MnNiLa2O6 (space group C2/m, #12)
functional: r2SCAN+U
mean electron mass: 1.20 electron masses

AlCaGeF (space group P4/nmm, #129)
functional: DFT (r2SCAN)
bulk over shear modulus: 1.80
longitudinal sound speed: 5.50 km/s
transverse sound speed: 3.11 km/s
mean sound speed: 3.45 km/s
Debye temperature: 393 K
minimum lattice thermal conductivity: 0.95 W/(m K)

MnLi2Cl5 (space group Cm, #8)
functional: r2SCAN+U
mean Bader basin volume (Li): 3.8 Å³
mean Bader basin volume (Mn): 10.2 Å³
mean Bader basin volume (Cl): 33.3 Å³

In3AgMg4Ba2 (space group P-4m2, #115)
functional: DFT (r2SCAN)
permittivity at 633 nm (ε1): -4.9
permittivity at 633 nm (ε2): 11

InBa2Si (space group Amm2, #38)
functional: DFT (r2SCAN)
bulk modulus: 29 GPa

Ga2AuPd (space group P21/m, #11)
functional: DFT (r2SCAN)
calculated band gap: 0.00 eV

Ni7V3 (space group C2/m, #12)
functional: DFT (r2SCAN)
plasma frequency: 2.30 eV
rms Fermi velocity: 1.90 ×10⁵ m/s
resistivity times mean free path: 20.4 ×10⁻¹⁶ Ω m²
lowest plasma frequency: 1.47 eV
highest plasma frequency: 2.77 eV
resistivity times mean free path along best axis: 15.7 ×10⁻¹⁶ Ω m²

PdY5Te4 (space group I4/m, #87)
functional: r2SCAN+rVV10
states at Fermi level with spin-orbit coupling: 0.62 per eV per atom

MnCrTi3P6O24 (space group P1, #1)
functional: r2SCAN+U
electrons per atom (filled shells, P 3p): 1.0
band centre from the valence band top (filled shells, P 3p): -5.44 eV
electrons per atom (filled shells, O 2p): 5.0
band centre from the valence band top (filled shells, O 2p): -3.19 eV

Au5Sb (space group P-62m, #189)
functional: DFT (r2SCAN)
interband ε2 (3 eV): 12
interband ε2 (5 eV): 5.3

Ni7VAs2 (space group I4/mmm, #139)
functional: DFT (r2SCAN)
electrons per atom (filled shells, As 4p): 3.9
band centre from the Fermi level (filled shells, As 4p): -5.32 eV

PdNiTe3 (space group Pm, #6)
functional: DFT (r2SCAN)
volume: 23.6 Å³ per atom